First-principles data

## 4H-SiC, C antisite on the Si site complexed with vanadium on the Si site, 4H polytype, charge +1, Cs symmetry, atom: the defect's C, with 4 C as neighbours
DFT-r2SCAN results
remark: the defect has a further local mode, which wasn't calculated
highest local vibrational mode (LVM) frequency with only this atom allowed to move: 693 1/cm
single-atom vibrational frequency along the axis of intermediate stiffness with all other atoms frozen: 684 1/cm
lowest principal Einstein frequency of the atom with the rest of the lattice held fixed: 677 1/cm

## zinc-blende SiGe (F-43m), S on Si's site, an ordered alloy, charge +1, Td symmetry, atom: the defect's S, with 4 Ge as neighbours
PBEsol at r2SCAN's lattice results
remark: the cell may be too small
ω$_E$ (stiffest axis, all other atoms clamped, 64-site cell, 1 k-point): 212 1/cm

## CaF$_2$ (Fm$\bar{3}$m, cubic), O$_{F}$–O$_{F}$ complex, charge 0, D2h symmetry, atom: the other of the defect's two O, with 1 O and 4 Ca as neighbours
DFT-r2SCAN results
highest local vibrational mode (LVM) frequency with only this atom allowed to move: 578 1/cm
single-atom vibrational frequency along the axis of intermediate stiffness with all other atoms frozen: 439 1/cm
lowest principal Einstein frequency of the atom with the rest of the lattice held fixed: 227 1/cm

## HfZrO4 (Pc), La on Zr's site next to N on O's site, polar orthorhombic phase, Hf and Zr in alternate (001) planes, charge 0, at a 3-fold site of O, C1 symmetry, atom: the defect's N, with 1 O, 2 Zr, 1 Hf and 1 La as neighbours
DFT-r2SCAN results
highest local vibrational mode (LVM) frequency with only this atom allowed to move: 669 1/cm
single-atom vibrational frequency along the axis of intermediate stiffness with all other atoms frozen: 621 1/cm
lowest principal Einstein frequency of the atom with the rest of the lattice held fixed: 350 1/cm

## hexagonal La$_2$O$_3$ (P$\bar{3}$m1, trigonal), Hf$_{La}$–N$_{O}$ complex, charge +3, at a 4-fold site of O, C1 symmetry, atom: the defect's N, with 1 O, 1 Hf and 3 La as neighbours
DFT-r2SCAN results
highest local vibrational mode (LVM) frequency with only this atom allowed to move: 814 1/cm
single-atom vibrational frequency along the axis of intermediate stiffness with all other atoms frozen: 386 1/cm
lowest principal Einstein frequency of the atom with the rest of the lattice held fixed: 290 1/cm

## zircon (ZrSiO$_4$), Va$_{Zr}$–H$_{i}$ complex, charge -3, C1 symmetry, atom: the defect's H, with 1 O as neighbours
DFT-r2SCAN results
highest local vibrational mode (LVM) frequency with only this atom allowed to move: 3467 1/cm
single-atom vibrational frequency along the axis of intermediate stiffness with all other atoms frozen: 857 1/cm
lowest principal Einstein frequency of the atom with the rest of the lattice held fixed: 437 1/cm

## wurtzite AlN (P6$_3$mc, hexagonal), O$_{N}$–Sc$_{Al}$ complex, charge -1, Cs symmetry, atom: the defect's O, with 3 Al and 1 Sc as neighbours
HSE06 at r2SCAN's lattice results
highest local vibrational mode (LVM) frequency with only this atom allowed to move: 711 1/cm

## sapphire (Al$_2$O$_3$), Ga$_{Al}$–Si$_{Al}$ complex, charge -1, C3 symmetry, atom: the defect's Si, with 6 O as neighbours
RPBE at r2SCAN's lattice results
highest local vibrational mode (LVM) frequency with only this atom allowed to move: 523 1/cm

## beta-Ga2O3 (C2/m), Be on Ga's site, charge -1, at a 4-fold site of Ga, Cs symmetry, atom: the defect's Be, with 4 O as neighbours
DFT-r2SCAN results
highest local vibrational mode (LVM) frequency with only this atom allowed to move: 687 1/cm
single-atom vibrational frequency along the axis of intermediate stiffness with all other atoms frozen: 605 1/cm
lowest principal Einstein frequency of the atom with the rest of the lattice held fixed: 452 1/cm